Simulation summary

BaSr3 (Fm-3m)
functional: PBEsol
density of states within about 0.2 eV of the Fermi energy: 1.367 states/eV per atom
Fermi-surface average of v<sub>F</sub>: 2.319 10⁵ m/s
modulus of rigidity (Hill average): 6.22 GPa
Young's modulus E in the Hill approximation: 15.85 GPa
single-crystal elastic constant C11: 14.26 GPa
single-crystal elastic constant C12: 10.38 GPa

NaTl-type CdLi
functional: r²SCAN
density of states within about 0.2 eV of the Fermi energy: 0.315 states/eV per atom
Fermi-surface average of v<sub>F</sub>: 10.87 10⁵ m/s
modulus of rigidity (Hill average): 18.58 GPa
Young's modulus E in the Hill approximation: 48.25 GPa
single-crystal elastic constant C11: 48.54 GPa
single-crystal elastic constant C12: 35.54 GPa

Sc4Te2Se (R-3m), -2% biaxial strain in the (0001) plane
functional: LDA
density of states within about 0.2 eV of the Fermi energy: 0.966 states/eV per atom

NbVHfS<sub>6</sub> (P3m1, No. 156), on the lattice of HfZrNbS6
functional: LDA
density of states within about 0.2 eV of the Fermi energy: 0.494 states/eV per atom
spin polarisation near the Fermi level: 44.75 %
maximum spin magnetic moment on a single atom: 1.084 Bohr magnetons

PbCu<sub>3</sub> (P-6m2, No. 187)
functional: PBEsol+D3
density of states within about 0.2 eV of the Fermi energy: 0.407 states/eV per atom

NiCoSi<sub>4</sub> (P4/mmm, No. 123)
functional: revPBE
density of states within about 0.2 eV of the Fermi energy: 0.184 states/eV per atom

OsVNa<sub>2</sub>O<sub>6</sub> (R-3, No. 148)
functional: PBEsol
density of states within about 0.2 eV of the Fermi energy: 0.329 states/eV per atom

MoAg (R-3m)
functional: r²SCAN
density of states within about 0.2 eV of the Fermi energy: 0.720 states/eV per atom
Fermi-surface average of v<sub>F</sub>: 6.269 10⁵ m/s